Computed values

clean W(110), reaction aniline → NHPh* + H* (dissociative adsorption), A = 1.13 nm² per surface cell by RPBE//r2SCAN+rVV10 (remark: r2SCAN+rVV10 missed its lab check on barriers) -> surface reaction barrier from the adsorbed reactant, E_act 0.85 eV, E_TS relative to separated reactants -0.48 eV, reverse activation barrier E_a(rev) 0.97 eV
H-terminated Si(100)-(2×1) with one H per dimer atom, reaction Si-H* + SiH3(NSi2H6) → Si-SiH3* + disilazane (ligand exchange on a hydrogen-ended surface), in-plane supercell area of 1.18 nm² by HSE06-D3(BJ)//r2SCAN+rVV10 with a ωB97M-V cluster correction (remark: not checked against measurements) -> E(TS) − E(adsorbed reactants) 1.78 eV, TS energy relative to isolated reactants 1.18 eV, back-reaction barrier from the surface-bound products 1.29 eV, largest energy rise from any state to any later state along the reaction coordinate, including product desorption 1.78 eV
bare Ru(0001), reaction C6H6N* + H2 → aniline + H* at a full inhibitor layer of aniline (bound by aniline → C6H6N* + ½ H2; 1.9 per nm²), 1.57 nm² cell by RPBE//r2SCAN+rVV10 (remark: r2SCAN+rVV10 missed its lab check on layers' densities and losses) -> E_TS − E_IS, with the adsorbed state as initial state (IS) 0.32 eV, E_TS relative to the separated reactants 0.28 eV, reaction energy from the separated reactants to the adsorbed products -0.46 eV, reaction energy including product desorption, relative to the separated reactants -0.39 eV, desorption energy E_des of the gas-phase product 0.07 eV
a-Al2O3 with a surface OH coverage of 7.2 per nm², reaction C4H11O3Si* + H* → C4H10 + H2O3Si* at a full inhibitor layer of butyltrihydroxysilane (bound by Si(nBu)(OH)3 + OH* → SiC4H11O3* + H2O; 3.6 per nm²), A = 1.11 nm² per cell by rev-vdW-DF2//r2SCAN+rVV10 (remark: r2SCAN+rVV10 missed its lab check on layers' densities and losses; a higher saddle may lie on the way; one patch of a glass that a learned potential made; the slab has a lower form) -> activation energy barrier 1.90 eV
stepped (0001) surface of 4H-SiC (bilayer step height), all other surface sites capped by H, reaction NH3(g) → NH2* + H* (dissociative adsorption; NH2 goes to the Si atom and H to the C atom) at an atom of a step's edge and a top atom bonded to it (bare C and bare Si), A = 2.62 nm² per surface cell by rev-vdW-DF2//r2SCAN+rVV10 (remark: r2SCAN+rVV10 missed its lab check on barriers) -> surface reaction barrier from the adsorbed reactant, E_act 0.68 eV, E_TS relative to separated reactants -1.01 eV, reverse activation barrier E_a(rev) 2.32 eV
SiO2(101) (α-cristobalite, 4.9 F/nm²), etch step (*O)2SiF2 + FNO(g) → (*O)SiF3 + *ONO (FNO breaking the Si-O back bond; once the site has reacted with 1 HF), simulation cell of 1.63 nm² by rev-vdW-DF2//r2SCAN+rVV10 (remark: r2SCAN+rVV10 missed its lab check on barriers; a lower path may exist) -> E(TS) − E(adsorbed reactants) 0.49 eV, TS energy relative to isolated reactants 0.34 eV, backward barrier 0.51 eV, overall E_a (max. rise from any state to a later state) 0.49 eV
amorphous WO3 with an OH density of 4.1 nm⁻², as a model of native W oxide, reaction O-H* + MoCp2H2 → O-MoH(C5H5)2* + H2 (MoCp2H2 = bis(cyclopentadienyl)dihydridomolybdenum), A = 1.46 nm² per cell by HSE06-D3(BJ)//r2SCAN+rVV10 (remark: r2SCAN+rVV10 missed its lab check on barriers; from a constrained structure, not a true saddle; its electronic state is in doubt; one patch of a glass that a learned potential made) -> E_TS − E_IS, with the adsorbed state as initial state (IS) 2.72 eV, E_TS relative to the separated reactants 1.35 eV
a-HfO2 with a surface OH coverage of 6.7 per nm², reaction MoOF4 → MoOF3* + F*, A = 1.19 nm² per cell by ωB97M-V//r2SCAN+rVV10 (remark: r2SCAN+rVV10 missed its lab check on barriers; a higher saddle may lie on the way; includes a rearrangement of the surface; one patch of a glass that a learned potential made; other bonds change too; the adsorbed molecule has a nearly broken bond) -> E_TS − E_IS, with the adsorbed state as initial state (IS) 0.92 eV
a-InGaZnO4, reaction In-O + H2O → In-OH + H-O of one molecule with one In-O bond, at one 2.09 Å bond picked as typical, with the attacked In bonded to 5 O, and the leaving O to 1 Ga, 1 Zn and 1 In at angles of 102° and 137° to the bond by r2SCAN on r2SCAN+rVV10 geometries (remark: barely checked against measurements; a learned potential made the glass; other bonds change too; probably about 0.2 eV too low, to judge by coupled cluster on molecules; the search is unsure in glasses with a metal; includes the molecule's move from another atom, where it may react more easily; the attacked bond doesn't fully break) -> ΔE‡ relative to the molecule's lowest minimum beside the bond 1.50 eV
otherwise H-terminated Ge(001)-(2×1), reaction PH3(g) → PH2* + H* (dissociative adsorption; PH2 goes to the Ge atom and H to the Sn atom) at the two atoms of one dimer (bare Ge and bare Sn), A = 2.56 nm² per surface cell by RPBE//r2SCAN+rVV10 (remark: r2SCAN+rVV10 missed its lab check on barriers) -> surface reaction barrier from the adsorbed reactant, E_act 1.01 eV, E_TS relative to separated reactants 0.59 eV, reverse activation barrier E_a(rev) 1.20 eV
pristine (100) surface of TiN, reaction Mo(C6H6)2 → C12H11Mo* + H* (by C-H scission, on the surface's metal atoms) at a full inhibitor layer of butanethiol (bound by BuSH → C4H9S* + ½ H2; 5.6 per nm²), A = 1.78 nm² per cell by r2SCAN+rVV10 (remark: not checked against measurements; from a constrained structure, not a true saddle; its electronic state is in doubt; the inhibitors move aside, over an unknown barrier; the reference layer relaxed to a lower form) -> E_TS − E_IS, with the adsorbed state as initial state (IS) 7.00 eV
hydrogen-covered Ge0.875Sn0.125 (001) surface with 2×1 periodicity, apart from the reaction site, with in-plane lattice constrained to germanium (ε = −1.9%), reaction SiHCl3(g) → SiHCl2* + Cl* (dissociative adsorption) at the two atoms of one dimer (bare Ge and bare Ge), A = 2.56 nm² per surface cell by r2SCAN+rVV10 (remark: this method missed its lab check on barriers; a barrierless path may exist; one random arrangement of the alloy) -> surface reaction barrier from the adsorbed reactant, E_act 0.42 eV, E_TS relative to separated reactants 0.03 eV, reverse activation barrier E_a(rev) 1.55 eV, energetic span of the reaction path (largest rise from any state to a later one) 0.42 eV
amorphous Si3N4 with 4.3 NH2 and 4.3 NH per nm², reaction C7H5O2* + H* → PhCOOH at a full inhibitor layer of benzoic acid (bound by PhCOOH + NH2* → C7H5O2* + NH3; 4.3 per nm²), 1.16 nm² cell by r2SCAN+rVV10 (remark: this method missed its lab check on layers' densities and losses; its edge-sharing tetrahedra may be unusually reactive; one patch of a glass that a learned potential made; the saddle may be that of another motion; the slab has a lower form) -> activation energy barrier 2.51 eV
otherwise H-terminated Si(110), reaction SiH2CH3* → SiH* + CH4(g) (elimination from an adsorbed fragment; the group's CH3 leaves with one of its own H atoms) at two bonded surface atoms (Ge-SiH2CH3 and Ge-H), A = 1.25 nm² per surface cell by r2SCAN+rVV10 (remark: not checked against measurements) -> energy barrier measured from the start of the path 2.76 eV, reverse barrier height with respect to the products in their adsorbed state 0.99 eV
Cu(111) + 1.1 Cl nm⁻² (terrace), etch step *Cu + *Cl → CuCl(g) (the Cu is an adatom, and takes Cl from the terrace), surface area of 0.88 nm² per cell by r2SCAN+rVV10 (remark: not checked against measurements; a higher saddle may lie on the way) -> activation energy E_a 0.14 eV, energy barrier of the back reaction from the adsorbed products 0.20 eV, maximum energy climb along the path through desorption, from any state to a later one 2.91 eV
Cu2O(100) with 5.6 bridging OH per nm² (a model of copper's native oxide), reaction O-H* + HfCp(OMe)3 → O-Hf(OMe)3* + CpH (HfCp(OMe)3 = (cyclopentadienyl)trimethoxohafnium), 1.43 nm² cell by optB88-vdW//r2SCAN+rVV10 (remark: r2SCAN+rVV10 missed its lab check on barriers) -> E_TS − E_IS, with the adsorbed state as initial state (IS) 0.80 eV, E_TS relative to the separated reactants -0.43 eV
bare (10-10) surface of wurtzite ZnO, etch step PF3(g) → F (on 2 Zn) + PF2 (on 1 O and 1 Zn) (PF3 breaking its P-F bond), simulation cell of 1.34 nm² by r2SCAN+rVV10 (remark: not checked against measurements; the path starts from an adduct; the saddle covers only a later part of the step) -> activation energy E_a referenced to the path's starting point 0.03 eV, TS energy relative to isolated reactants -1.56 eV
amorphous hydrogenated silicon nitride (SiN:H) with 20 atomic percent hydrogen (simulation cell Si44N62H26), reaction Si-N + H2 → Si-H + H-N of one molecule with one Si-N bond, single 1.88 Å bond picked for low TS energy, attacked Si 4-fold coordinated by N, leaving N 3-fold coordinated by Si with its other bonds at 119° and 129° to this one by rev-vdW-DF2 on r2SCAN+rVV10 geometries (remark: barely checked against measurements; the glass is a bond-switching model; probably about 0.2 eV too low, to judge by coupled cluster on molecules) -> ΔE‡ relative to the molecule's lowest minimum beside the bond 1.10 eV
MgF2(110) slab, ligand transfer F* + Hacac → acac* + HF, which hands acac to a top Mg atom (originally bonded to 5 F), surface area of 1.58 nm² per cell by HSE06-D3(BJ)//r2SCAN+rVV10 (remark: r2SCAN+rVV10 missed its lab check on barriers; a lower path may exist; no saddle was found; the product has a lower form) -> forward activation barrier starting from the adsorbed reactant 2.23 eV
clean Co(0001), reaction HfI4 → HfI3* + I*, A = 0.84 nm² per cell by RPBE//r2SCAN+rVV10 (remark: r2SCAN+rVV10 missed its lab check on barriers) -> E_TS − E_IS, with the adsorbed state as initial state (IS) 0.21 eV, E_TS relative to the separated reactants -1.24 eV
AlN(10-10) surface with one terminal Al-F bond per top-layer Al and one terminal N-H bond per top-layer N, etch step *AlF + *NH + HF(g) → *AlF-F + *NH-H (HF splitting its H-F bond over AlF and NH), simulation cell of 0.93 nm² by r2SCAN+rVV10 (remark: not checked against measurements) -> E(TS) − E(adsorbed reactants) 1.69 eV, TS energy relative to isolated reactants 1.12 eV, backward barrier 0.27 eV
GaN(10-10) passivated with NH2 on Ga and H on N, one on each top-layer atom, reaction NH2* + H2S → SH* + NH3 (surface group's replacement), A = 0.99 nm² per surface cell by RPBE//r2SCAN+rVV10 (remark: not checked against measurements; a higher saddle may lie on the way; the saddle covers only a later part of the step) -> energy barrier measured from the start of the path 1.15 eV, E_TS relative to separated reactants 1.06 eV, reverse barrier height with respect to the products in their adsorbed state 1.38 eV